First-principles data

| formula | system | theory | remark | cell length a [Å] | cell parameter b [Å] | cell parameter c [Å] |
|---|---|---|---|---|---|---|
| polar orthorhombic (Pca21) HfO2 with Gd on 3.12% of the cation sites and F on 1.56% of the anion sites | stress-free, one quasi-random Hf31GdO63F cell | DFT (r2SCAN) | not checked against measurements | 5.258 | 5.044 | 5.075 |